Calculated properties

Within r²SCAN, LaIrPd (Imma) (under biaxial strain of +4.5% in the (001) plane, other dimensions fixed) is found to have a D(E) averaged from about 0.2 eV below to about 0.2 eV above E_F of 0.658 states/eV per atom, a ΔE vs. the undeformed cell of 67.94 meV per atom and a direction-averaged in-plane stress σ_ip (positive for tension) of 11.10 GPa.
Sc2NiVO6 (R3) was studied in r²SCAN+rVV10, where its D(E) averaged from about 0.2 eV below to about 0.2 eV above E_F equals 0.422 states/eV per atom, its spin polarization near E_F equals 100 % and its largest single-site spin moment (m_max) equals 1.622 Bohr magnetons.
Within AM05, Mg2Ni3As (R-3m) is found to have a D(E) averaged from about 0.2 eV below to about 0.2 eV above E_F of 0.531 states/eV per atom.
Within LDA, Ni3Cu2Co2 (C2/m) is found to have a D(E) averaged from about 0.2 eV below to about 0.2 eV above E_F of 1.073 states/eV per atom, a spin polarization near E_F of -66.12 % and a largest single-site spin moment (m_max) of 1.560 Bohr magnetons.
Ag2MoBr6 (R-3) (+1% uniaxial strain along [11-20]) was studied in r²SCAN+rVV10, where its D(E) averaged from about 0.2 eV below to about 0.2 eV above E_F equals 0.552 states/eV per atom, its spin polarization near E_F equals 96.38 %, its largest single-site spin moment (m_max) equals 2.074 Bohr magnetons, its ΔE vs. the undeformed cell equals 0.196 meV per atom and its uniaxial stress (tension positive) equals 0.273 GPa.
Mn3Si (Pm-3n) (at 8 gigapascals) was studied in LDA, where its D(E) averaged from about 0.2 eV below to about 0.2 eV above E_F equals 1.489 states/eV per atom, its spin polarization near E_F equals 21.87 % and its largest single-site spin moment (m_max) equals 0.349 Bohr magnetons. Experimentally, Mn3Si (Heusler type, Fm-3m) at ambient pressure has an ordered moment of 0.2 μB (for Mn, Mn II site, approximate).
Zr3V (Cmcm) (on the lattice of Nb3V) was studied in vdW-DF2, where its D(E) averaged from about 0.2 eV below to about 0.2 eV above E_F equals 1.243 states/eV per atom.
Within HSE06, La6CoSn2 (P-62m) ((0001) biaxial strain, ε = +1.5%) is found to have a D(E) averaged from about 0.2 eV below to about 0.2 eV above E_F of 1.012 states/eV per atom, a ΔE vs. the undeformed cell of 3.253 meV per atom and a direction-averaged in-plane stress σ_ip (positive for tension) of 1.133 GPa.
Ni2Ge (P6_3/mmc) (-0.8% [11-20] uniaxial strain) was studied in LDA, where its D(E) averaged from about 0.2 eV below to about 0.2 eV above E_F equals 0.617 states/eV per atom.
Ru2B3 (P63/mmc) (+1.12% shear strain between [11-20] and [0001]) was studied in revTPSS, where its D(E) averaged from about 0.2 eV below to about 0.2 eV above E_F equals 0.203 states/eV per atom.
BaIrIn2 (Cmcm) (at 3 gigapascals) was studied in revTPSS, where its D(E) averaged from about 0.2 eV below to about 0.2 eV above E_F equals 0.460 states/eV per atom.
Within GAM, Hf2V2SiGe (I4mm) is found to have a D(E) averaged from about 0.2 eV below to about 0.2 eV above E_F of 0.516 states/eV per atom.
Within LDA, Cu2NiSn (P4/nmm) is found to have a D(E) averaged from about 0.2 eV below to about 0.2 eV above E_F of 0.443 states/eV per atom.
BaSrIn2P2 (P-3m1) (using the BaSrAg2P2 cell parameters) was studied in HSE06, where its D(E) averaged from about 0.2 eV below to about 0.2 eV above E_F equals 0.095 states/eV per atom.
Within r²SCAN, Co3Pd (P-6m2) is found to have a D(E) averaged from about 0.2 eV below to about 0.2 eV above E_F of 0.787 states/eV per atom, an average band velocity magnitude at E_F of 3.547 10⁵ m/s, a spin polarization near E_F of -66.42 % and a largest single-site spin moment (m_max) of 1.993 Bohr magnetons.
Pt8Sn (I4/mmm) ((110) biaxial strain, ε = -1.6%) was studied in r²SCAN, where its D(E) averaged from about 0.2 eV below to about 0.2 eV above E_F equals 0.955 states/eV per atom, its ΔE vs. the undeformed cell equals 6.187 meV per atom and its direction-averaged in-plane stress σ_ip (positive for tension) equals -3.906 GPa.
MnNi2Al (Cmmm) (using the MnPt2Al cell parameters) was studied in PBEsol, where its D(E) averaged from about 0.2 eV below to about 0.2 eV above E_F equals 0.535 states/eV per atom, its average band velocity magnitude at E_F equals 4.163 10⁵ m/s, its spin polarization near E_F equals 2.41 % and its largest single-site spin moment (m_max) equals 3.643 Bohr magnetons.
HfZr2Se6 (P-3m1) was studied in LAK, where its D(E) averaged from about 0.2 eV below to about 0.2 eV above E_F equals 0.218 states/eV per atom.
Within PBEsol, Cd3SeTe2 (P-3m1) is found to have a D(E) averaged from about 0.2 eV below to about 0.2 eV above E_F of 0.386 states/eV per atom, a G_VRH of 24.61 GPa, a Young's modulus (Voigt–Reuss–Hill average) of 65.01 GPa, a ν_VRH of 0.321, a polycrystalline P-wave velocity of 3.580 km s⁻¹ and a speed of sound (shear waves, polycrystal) of 1.838 km s⁻¹.
Within PBEsol, Hf3Rh2PtAl3 (P-62m) is found to have a D(E) averaged from about 0.2 eV below to about 0.2 eV above E_F of 0.486 states/eV per atom.
Ga2Te5 (C2/m) was studied in mTASK, where its D(E) averaged from about 0.2 eV below to about 0.2 eV above E_F equals 0.369 states/eV per atom.
In2Ga2BAs5 (R3m) (under biaxial strain of -4.5% in the (0001) plane, other dimensions fixed) was studied in PBEsol, where its D(E) averaged from about 0.2 eV below to about 0.2 eV above E_F equals 0.079 states/eV per atom, its ΔE vs. the undeformed cell equals 49.69 meV per atom and its direction-averaged in-plane stress σ_ip (positive for tension) equals -8.367 GPa.
Within r²SCAN+D4+SOC, Cu2Te (Cmcm) (-1% biaxial strain in the (010) plane) is found to have a D(E) averaged from about 0.2 eV below to about 0.2 eV above E_F of 0.423 states/eV per atom, a ΔE vs. the undeformed cell of 0.436 meV per atom and a direction-averaged in-plane stress σ_ip (positive for tension) of -0.377 GPa.
Zr4NbN5 (R-3m) was studied in r²SCAN, where its D(E) averaged from about 0.2 eV below to about 0.2 eV above E_F equals 0.326 states/eV per atom.